Computed values

SnSi5C6 (C2), at 5 GPa by DFT (PBEsol) -> hole effective mass m_h* harmonically averaged over directions 0.529 m0